First-principles data

orthorhombic Zn4SSe3 (Amm2) (uniaxial [010] strain of -0.5%) was studied in r²SCAN, where its hole conductivity effective mass (directional harmonic mean) equals 0.306 m_e, its E_strain equals 0.174 meV atom⁻¹ and its σ (uniaxial, tension positive) equals -0.452 GPa.

tetragonal strontium magnesium cadmium silicide SrMgCdSi2 (P4_2/mmc) was studied in PET-OMat-S (machine-learned potential), where its VRH shear modulus G equals 30.07 GPa, its Hill-averaged Young's modulus equals 75.57 GPa, its elastic stiffness constant C11 equals 95.65 GPa, its elastic stiffness constant C12 equals 18.28 GPa, its elastic stiffness constant C13 equals 35.89 GPa and its elastic stiffness constant C33 equals 96.21 GPa.

BaHfSe3 (I4/mcm) was studied in WC, where its theoretical minimum direct band gap equals 0.978 eV.

Within r²SCAN, orthorhombic gadolinium yttrium copper oxide GdY3Cu2O8 (Amm2) (uniaxial [010] strain of +1%) is found to have a mean atomic volume of 12 Å^3/atom.